{"formula": "Ni3CoSi4", "sg": "Pm", "xc": "r2SCAN", "remark": "doubtful: it includes the strain energy of another functional's geometry", "formation energy per atom [eV atom⁻¹]": -0.47}
{"formula": "H2InFeSe4", "sg": "Pm", "xc": "PBEsol", "formation energy per atom [eV atom⁻¹]": -0.14}
{"formula": "CaTe3", "sg": "P4/mmm", "xc": "PBEsol", "formation energy per atom [eV atom⁻¹]": -0.76}
{"formula": "tungsten triselenide", "sg": "P-42_1m", "xc": "PBE", "formation energy per atom [eV atom⁻¹]": -0.02}
{"formula": "Mg2CdZnO4", "sg": "R-3m", "xc": "MACE-MPA-0 (machine-learned potential)", "formation energy per atom [eV atom⁻¹]": -2.03}
{"formula": "CoFe2Pd", "sg": "P3m1", "xc": "PBEsol", "formation energy per atom [eV atom⁻¹]": 0.14}
{"formula": "Sn3RbCs2I9", "sg": "P-3m1", "xc": "PET-OMAD-S (machine-learned potential)", "formation energy per atom [eV atom⁻¹]": -1.05}
{"formula": "ScNbP2Br2", "sg": "Pm", "xc": "PET-OMAD-S+D3(BJ) (machine-learned potential)", "formation energy per atom [eV atom⁻¹]": -0.91}